Within PET-MAD-S 1.6 (machine-learned potential), ordered Ta0.5Nb0.5C (Imm2) is found to have a compression modulus of 231 GPa.